Simulation summary

DFT-r2SCAN predicts that SmRu2Ge2 in I4/mmm has a Bader volume averaged over Sm sites of 18.3 Å3, a Bader volume averaged over Ru sites of 18.9 Å3 and a Bader volume averaged over Ge sites of 16.9 Å3. r²SCAN+rVV10 predicts that orthorhombic PtSr4 in Cmce has a Bader volume averaged over Sr sites of 41.2 Å3 and a Bader volume averaged over Pt sites of 60.7 Å3. DFT-r2SCAN predicts that monoclinic MoVAs4 in Cm has a Bader volume averaged over V sites of 9.9 Å3, a Bader volume averaged over Mo sites of 14.1 Å3 and a Bader volume averaged over As sites of 18.8 Å3. DFT-r2SCAN gives monoclinic TaYbNa5P4 in Cc a Bader volume averaged over Na sites of 10.5 Å3, a Bader volume averaged over Yb sites of 18.0 Å3, a Bader volume averaged over Ta sites of 16.2 Å3 and a Bader volume averaged over P sites of 43.1 Å3. r²SCAN+U gives trigonal Pu2K4Br9 in P-3c1 a Bader volume averaged over K sites of 22.6 Å3, a Bader volume averaged over Pu sites of 23.9 Å3 and a Bader volume averaged over Br sites of 45.6 Å3. r²SCAN+rVV10 predicts that rhombohedral InYTe2 in R-3m has a Bader volume averaged over Y sites of 16.7 Å3, a Bader volume averaged over In sites of 29.4 Å3 and a Bader volume averaged over Te sites of 43.4 Å3. DFT-r2SCAN predicts that monoclinic Ti3CO3 in P21/m has a Bader volume averaged over Ti sites of 7.7 Å3, a Bader volume averaged over C sites of 12.0 Å3 and a Bader volume averaged over O sites of 13.1 Å3. DFT-r2SCAN gives cubic PtMgAs in F-43m a Bader volume averaged over Mg sites of 5.8 Å3, a Bader volume averaged over Pt sites of 27.3 Å3 and a Bader volume averaged over As sites of 22.5 Å3. r²SCAN+rVV10 gives rhombohedral RhBa8As3Cl4 in R-3m a Bader volume averaged over Ba sites of 29.9 Å3, a Bader volume averaged over Rh sites of 40.1 Å3, a Bader volume averaged over As sites of 45.0 Å3 and a Bader volume averaged over Cl sites of 36.6 Å3. DFT-r2SCAN predicts that tetragonal Ni2YbB2C in I4/mmm has a Bader volume averaged over Yb sites of 13.3 Å3, a Bader volume averaged over Ni sites of 11.8 Å3, a Bader volume averaged over B sites of 6.4 Å3 and a Bader volume averaged over C sites of 13.7 Å3. DFT-r2SCAN gives rhombohedral Pd4MgSc2Y in R-3m a Bader volume averaged over Y sites of 14.4 Å3, a Bader volume averaged over Sc sites of 11.2 Å3, a Bader volume averaged over Mg sites of 5.9 Å3 and a Bader volume averaged over Pd sites of 26.0 Å3. r²SCAN+rVV10 predicts that triclinic C12H34Cl6O14Tb2 in P-1 has a Bader volume averaged over Tb sites of 13.9 Å3, a Bader volume averaged over H sites of 4.2 Å3, a Bader volume averaged over C sites of 6.8 Å3, a Bader volume averaged over O sites of 14.2 Å3 and a Bader volume averaged over Cl sites of 31.4 Å3. r²SCAN+rVV10 predicts that tetragonal In2SbAs in P-4m2 has a Bader volume averaged over In sites of 25.5 Å3, a Bader volume averaged over Sb sites of 40.3 Å3 and a Bader volume averaged over As sites of 34.0 Å3. DFT-r2SCAN gives cubic Mn23Tm6 in Fm-3m a Bader volume averaged over Tm sites of 18.9 Å3 and a Bader volume averaged over Mn sites of 16.8 Å3. DFT-r2SCAN predicts that tetragonal Pd4TiHf2Sb4 in I-42m has a Bader volume averaged over Hf sites of 14.8 Å3, a Bader volume averaged over Ti sites of 11.5 Å3, a Bader volume averaged over Pd sites of 22.4 Å3 and a Bader volume averaged over Sb sites of 28.1 Å3. r²SCAN+rVV10 gives orthorhombic ZrCu2Cs2Se4 in C222 a Bader volume averaged over Cs sites of 35.5 Å3, a Bader volume averaged over Cu sites of 15.8 Å3, a Bader volume averaged over Zr sites of 14.7 Å3 and a Bader volume averaged over Se sites of 33.7 Å3. DFT-r2SCAN gives NaPb2IrO6 in R3 a Bader volume averaged over Na sites of 7.7 Å3, a Bader volume averaged over Pb sites of 18.9 Å3, a Bader volume averaged over Ir sites of 10.9 Å3 and a Bader volume averaged over O sites of 13.5 Å3. DFT-r2SCAN predicts that hexagonal CuEuAs in P63/mmc has a Bader volume averaged over Eu sites of 19.8 Å3, a Bader volume averaged over Cu sites of 16.8 Å3 and a Bader volume averaged over As sites of 26.5 Å3. DFT-r2SCAN predicts that triclinic CaAsO3 in P-1 has a Bader volume averaged over Ca sites of 12.3 Å3, a Bader volume averaged over As sites of 12.6 Å3 and a Bader volume averaged over O sites of 15.8 Å3. DFT-r2SCAN gives Sr3CaMg2 in P4/mmm a Bader volume averaged over Sr sites of 28.1 Å3, a Bader volume averaged over Ca sites of 58.4 Å3 and a Bader volume averaged over Mg sites of 52.5 Å3. r²SCAN+rVV10 gives RbLuGeS3 in P21/m a Bader volume averaged over Rb sites of 27.5 Å3, a Bader volume averaged over Lu sites of 13.6 Å3, a Bader volume averaged over Ge sites of 17.6 Å3 and a Bader volume averaged over S sites of 31.8 Å3. r²SCAN+rVV10 gives Tl3GdBr6 in C2 a Bader volume averaged over Tl sites of 32.8 Å3, a Bader volume averaged over Gd sites of 17.1 Å3 and a Bader volume averaged over Br sites of 40.4 Å3. r²SCAN+U gives triclinic Mn3Li4O7 in P-1 a Bader volume averaged over Li sites of 2.9 Å3, a Bader volume averaged over Mn sites of 7.4 Å3 and a Bader volume averaged over O sites of 12.9 Å3. r²SCAN+rVV10 predicts that Eu2(C4O4)2(C2O4)·4H2O in P21/c has a Bader volume averaged over Eu sites of 14.8 Å3, a Bader volume averaged over H sites of 1.9 Å3, a Bader volume averaged over C sites of 7.4 Å3 and a Bader volume averaged over O sites of 15.9 Å3. DFT-r2SCAN gives Ni14CuGe in Amm2 a Bader volume averaged over Ni sites of 10.6 Å3, a Bader volume averaged over Cu sites of 10.4 Å3 and a Bader volume averaged over Ge sites of 12.3 Å3. DFT-r2SCAN gives monoclinic OsRuP4 in P2/m a Bader volume averaged over Ru sites of 14.2 Å3, a Bader volume averaged over Os sites of 15.4 Å3 and a Bader volume averaged over P sites of 14.6 Å3. DFT-r2SCAN predicts that tetragonal CuPN2 in I-42d has a Bader volume averaged over Cu sites of 11.0 Å3, a Bader volume averaged over P sites of 3.4 Å3 and a Bader volume averaged over N sites of 11.9 Å3. DFT-r2SCAN gives YbBi2S4 in Pnma a Bader volume averaged over Yb sites of 16.4 Å3, a Bader volume averaged over Bi sites of 22.2 Å3 and a Bader volume averaged over S sites of 26.6 Å3. DFT-r2SCAN predicts that rhombohedral Zn4Au2AgCa in R-3m has a Bader volume averaged over Ca sites of 14.4 Å3, a Bader volume averaged over Ag sites of 18.3 Å3, a Bader volume averaged over Au sites of 26.1 Å3 and a Bader volume averaged over Zn sites of 15.4 Å3. DFT-r2SCAN gives hexagonal ZnMg2 in P-62m a Bader volume averaged over Mg sites of 7.9 Å3 and a Bader volume averaged over Zn sites of 41.3 Å3. r²SCAN+U gives tetragonal ReCr2O6 in P42/mnm a Bader volume averaged over Cr sites of 7.6 Å3, a Bader volume averaged over Re sites of 9.4 Å3 and a Bader volume averaged over O sites of 11.3 Å3. DFT-r2SCAN predicts that tetragonal Ga5Hf2 in P4/mbm has a Bader volume averaged over Hf sites of 15.1 Å3 and a Bader volume averaged over Ga sites of 19.6 Å3.